Formula & System & Functional & Remark & Core-level Zr 3d5/2 binding-energy shift (relative to the substrate's own line) [eV] & Initial-state part of the Zr 3d5/2 shift (relative to the substrate's own line) [eV] & Final-state (screening) part of the Zr 3d5/2 shift (relative to the substrate's own line) [eV] \\
\hline
($\bar{1}$11)-oriented monoclinic ZrO$_{2}$ after surface hydroxylation (4.5 × 10¹⁴ OH/cm² in bridging sites) & surface Zr atom (bonded to 6 O and H, and to C of the adsorbate; 1.3 Å below the adsorbate-free surface's top heavy atom) beside intact adsorbed ZnEt2, coverage 0.75 per nm² & r2SCAN ΔSCF on r2SCAN+rVV10 geometries & its lab check passed, but had no case like this; a bond of the surface opens; less sure for a transition metal in a compound & 0.17 & 0.24 & -0.07 \\